First-principles data

When C2HCl5 in Pnma, No. 62 (1.5 GPa) is calculated with HSE06+D3(BJ), the calculated band gap is 5.9 eV.